DFT results

anatase TiO2(001) with 4.7 terminal OH groups per nm², hydroxylated, etch step HF(g) → F (on 1 Ti) + H (on 1 O) (HF splitting its H-F bond, starting over Ti and O), 1.28 nm² cell by r2SCAN+rVV10 (remark: not checked against measurements; other bonds change too) -> reaction energy ΔE for the same dissociation step (most stable product found relative to the isolated reactants, possibly bonded differently than in the equation) -0.81 eV